DFT results

| compound | system | method | remark | result |
|---|---|---|---|---|
| 4H-SiC | beryllium-aluminum pair (Be_Si–Al_Si), 4H polytype, charge -1, spin 1, on the hexagonal site of Si and the hexagonal site of Si, about C1 symmetry, nucleus: Al with 4 C at 1.96 to 2.01 Å, part of the defect, 3.63 Å from the atom with the most spin | hybrid DFT (HSE06) | the ground state is unsure | quadrupole coupling constant CQ(²⁷Al) 6.60 MHz; EFG asymmetry parameter η 0.42; Voronoi spin population of the atom 0.032 electrons; spin-up minus spin-down s occupation in the atom's PAW sphere -0.002 electrons; l = 1 component of the spin population in the atom's PAW sphere 0.019 electrons; atomic d spin population ρd (PAW sphere) 0.011 electrons |
| amorphous InGaZnO4 | Ga atom (with a share of the trapped electrons; neighbours O at 1.85, 1.85 and 2.03 Å; nearest metal Ga at 2.49 Å; 1.55 Å from the defect) at an O vacancy holding one H (charge -1; as H on metal; the missing O was bonded to 2 Ga and 1 Zn; nearest metals Ga at 1.5 Å, Ga at 1.5 Å, Zn at 2.0 Å, Zn at 3.8 Å and In at 3.8 Å) | LAK on r2SCAN geometries | such values missed their lab check; a learned potential made the glass; metals trap two of the electrons, and in HSE06 such forms are almost never as stable as charge +1; the sign means little, as η is near 1 | gallium-71 quadrupolar coupling C_Q 32.3 MHz; EFG asymmetry parameter η 0.98 |
| OH-terminated α-cristobalite SiO₂(101) with 4.9 OH nm⁻² as single silanols | reaction O-Al(iBu)2* + NH3 → O-Al(iBu)(NH2)* + isobutane (co-reactant's ligand exchange; following O-H* + Al(iBu)3 → O-Al(iBu)2* + isobutane; the grafted Al is bonded to one O and one OH of the surface), 1.63 nm² cell | r2SCAN+rVV10 | this method missed its lab check on barriers; a barrierless path may exist | forward barrier from the adsorbed state 0.88 eV; ΔE‡ relative to separated reactants -0.29 eV; E(TS) − E(adsorbed products) 0.49 eV |
| (2×1) phase of Cl-covered Ge(001) | reaction SiH2(g) + Cl* → SiH2Cl* (insertion in a surface bond) at a surface Ge atom, 2.56 nm² cell | r2SCAN+rVV10 | a structure isn't fully relaxed; other bonds change too | ΔZPE of the transition state relative to the separated reactants 0.14 eV; zero-point vibrational energy (ZPVE) correction to the reaction energy of the product relative to the separated reactants 0.18 eV |
| gaseous ScCpBr | name: bromo(cyclopentadienyl)scandium | ωB97M-V//ωB97X-D3(BJ) | not checked against measurements; a ground state's spin is unsure | EA (adiabatic) 0.45 eV |
| amorphous ZrSiO₄ with one added Co atom | charge 0, mean over cells | PBEsol on r2SCAN geometries | not checked against measurements; a learned potential made the glass; an electronic state is unsure; charge or spin leaves the guest in some cells | effective migration barrier over 10 Å, measured from the lowest site 1.91 eV |
| clean α-Al₂O₃(11̄02) | O atom (bonded to H and C, and to Al of the surface; donating an H bond to O) of intact adsorbed MeOH, coverage 0.82 per nm² | HSE06 ΔSCF on r2SCAN+rVV10 geometries | - | O 1s binding energy (referenced to the vacuum level of the adsorbate-free surface, calibrated to one measured line) 538.67 eV; O 1s chemical shift referenced to the substrate's own O 1s line 2.76 eV |
| hybrid organosilica glass (SiCOH) with CH₂ substituted for one in four bridging oxygens (simulation cell Si₃₂C₁₆O₄₈H₃₂) | reaction Si-C + H2S → Si-SH + H-C of one molecule with one Si-C bond, lowest found in a search over such bonds | r2SCAN on r2SCAN+rVV10 geometries | the same calculation in r2SCAN+rVV10 missed its lab check on reaction energies; the glass is a bond-switching model | reaction energy ΔE referenced to the isolated molecule and the bare glass, negative if favorable -0.35 eV |
| tetragonal W₂N of β-Mo₂N type, bare (001) surface | ordered monolayer of the phosphonic acid C6H7O3P (R-PO(OH)2 → RPO3H* + ½ H2, R = phenyl), 3.64 molecules per nm², 2 per cell | r2SCAN+rVV10 on rev-vdW-DF2 geometries | this kind of calculation missed its lab check; such changes were mostly too negative | change in work function after coating (Δφ) -1.61 eV |
| Ga₂O₃ (amorphous) | 11 O atoms (those within 4 Å of the defect) at an O vacancy (charge +2; the missing O was bonded to 3 Ga; nearest metals Ga at 1.8 Å, Ga at 2.1 Å, Ga at 2.4 Å, Ga at 2.8 Å and Ga at 3.3 Å) | DFT (r2SCAN) | not checked against measurements; a learned potential made the glass; the structure isn't a minimum in HSE06; includes a lasting rearrangement of the glass; without the cell's charged background, about 0.2 eV higher per unit of positive charge | mean initial-state O 1s core-level shift (CLS) in binding energy vs. the same atoms without the defect 0.28 eV |
| N diffusion along the Σ13 (431)[-111] symmetric tilt grain boundary in bcc Mo | - | RPBE | the same calculation in r2SCAN missed its lab check | [1̄11] diffusion activation energy, migration plus any defect formation 0.84 eV; [25̄7] diffusion activation energy, migration plus any defect formation 1.13 eV; activation energy in the easiest direction minus the bulk value 0.15 eV; Qgb − Qv + E_seg (minimum over directions, E_seg < 0 for segregation) -1.37 eV |
| Si–H bond-breaking reaction of the model silicon cluster Si(SiH₃)₃-H with water in the aqueous phase | no further explicit waters, etchant at 1 mol/L, direct path with no adduct | LC-ωPBE-D3(BJ)/SMD//B3LYP-D4 | this method missed its lab check | reactant-complex free energy at 25 °C, referenced to the free reactants 10.6 kJ/mol; relative Gibbs free energy of the TS for Si–O formation, Si–H cleavage and H transfer at 25 °C (separated reactants = 0) 195.0 kJ/mol; G(product complex) − G(separated reactants) at 25 °C -17.4 kJ/mol |